Simulation summary

Ti2ZrBa3O9 in Cmm2, No. 35 was studied in GGA-PBEsol, where its computed lowest direct bandgap equals 2.404 eV.
Within LDA, CdMg5O6 in Cm, No. 8 is found to have a harmonic mean of the directional hole effective masses of 2.721 m_e.